Simulation summary

We ran HSE06 on r2SCAN+rVV10 geometries on rock-salt Al$_{0.75}$Sc$_{0.25}$N co-doped with 8.33 at.% Ca and 8.33 at.% Ti (cation basis) (stress-free, one quasi-random Al28Sc12Ti4Ca4N48 cell) (remark: the same calculation in r2SCAN+rVV10 missed its lab check) and found that its energy relative to the wurtzite phase is 127.3 meV per formula unit. We ran r²SCAN on an In atom (with a share of the trapped electrons; neighbours O at 2.15, 2.23 and 2.44 Å; H at 1.99 Å; nearest metal In at 2.95 Å; 1.55 Å from the defect) at an O vacancy with one H 2.6 Å away (charge -1; as H on metal; the missing O was bonded to 3 In; the metals nearest to the vacant site are In at 1.6 Å, In at 2.2 Å, In at 2.5 Å, In at 2.8 Å and Ga at 3.0 Å) in amorphous In-Ga oxide (In:Ga = 3:1) (remark: not checked against measurements; a learned potential made the glass; it may ionize in a larger cell; metals trap two of the electrons, and in HSE06 such forms are almost never as stable as charge +1; without the cell's charged background, about 0.2 eV higher per unit of positive charge; with the core hole its sign may differ) and found that its initial-state contribution to the In 1s binding energy shift from the average over In atoms in the defect-free film is 0.52 eV and its initial-state ΔBE(In 1s) vs. the same atom without the defect is 0.14 eV. We ran r2SCAN on HSE06 geometries on a Co dopant on an Al site (CoAl) in aluminum nitride (charge +1, spin 5/2, about C3v symmetry, nucleus: Co with 4 N at 1.90 Å, part of the defect and with the most spin) (remark: not checked against measurements) and found that its ⁵⁹Co nuclear quadrupole coupling constant is 11.9 MHz. We ran RPBE on r2SCAN+rVV10 geometries on a ferroelectric o-phase (Pca21) Hf$_{0.5}$Zr$_{0.5}$O$_2$ (001) layer between two grounded Ta-terminated TaN (111) contacts (8 cation planes thick, ordered alloy, rock-salt TaN strained to fit the film, abrupt single-domain model, polarization counted from cubic fluorite, with 1/2 H added for each outermost cation at its top interface) (remark: not checked against measurements; an electrode reconstructed; such voltages were far off in lab checks, mostly with the wrong sign) and found that its V$_{built}$-in (top-electrode minus bottom-electrode electron barrier, zero electric displacement) is -0.40 V. When a Hf–vacancy defect pair (HfSi–VN) in β-silicon nitride in P6$_3$/m, No. 176 (on the N site with 3 Si neighbours at a mean 1.73 Å, net spin 0 μB at charge +3 and 1 μB at charge +2, in a metastable form at charge +2) is calculated with HISS (remark: one charge is never the lowest (negative U)), the ΔQ in the one-dimensional configuration coordinate diagram (+3/+2) is 3.61 amu^½ Å and the largest atom displacement on changing charge state, +3/+2 is 0.61 Å. When the band of the Zr-N stretch of N bonded to two C and Zr (mixed with the skeletal bend at N bonded to two C and Zr; the lower in wavenumber of 2 such; one mode per cell) at the reacting site after the step O-SiMe3* + ZrCp(NMe2)3 → O-Zr(C5H5)(NMe2)2* + SiMe3(NMe2) (earlier: SiMe3(NMe2) binds at O-H and loses NMe2 as HNMe2) on low-cristobalite SiO$_2$(101) (single-silanol coverage: 4.9 nm⁻²) (1.6 nm² cell) is calculated with r2SCAN+rVV10 (remark: not checked against measurements; the product may have lower forms), the integrated IR absorption intensity per cell, polarised along the surface normal is 0.0 km/mol. When the reaction cyclo[CCCH2CCHCHCHCH]* → CH2CCHCHCHCHCC* on Al/Cu-terminated θ-CuAl2(101) is calculated with r2SCAN+rVV10//rev-vdW-DF2 (remark: not checked against measurements), the surface reaction energy ΔE, each adsorbate in its own cell is 0.04 eV. We ran RPBE on Cu diffusion along the coincidence-site-lattice interface between Rh(111) and O-terminated α-quartz SiO$_2$(0001) (matched at 13:4 surface cells, rotated by 13.9°, SiO2 strained by -1.5% and -1.5%) (remark: the same calculation in r2SCAN missed its lab check; an idealized interface) and found that its relative energy of substitutional Cu, referenced to the most stable Cu state there is 0.00 eV, its relative stability of the Cu_Rh–V_Rh pair (energy above the most stable Cu state there) is 0.06 eV and its excess energy of interstitial or interstitialcy Cu over the most favorable Cu state there is 0.55 eV.